When HfSeTe [Cm] is calculated with r²SCAN+D3(BJ), the unit-cell parameter a is 14.66 Å, the lattice constant b is 3.862 Å, the c is 9.528 Å, the ρ is 7.497 g/cm^3, the average nearest-neighbor distance ⟨d_NN⟩ is 2.727 Å and the lattice angle β of the conventional cell is 108.4 deg.
We ran sX-LDA on the (11-20) face of SnLiCsCl6 [No. 149] (film thickness 13.0 Å) and found that its calculated VBM–CBM gap is 2.6 eV.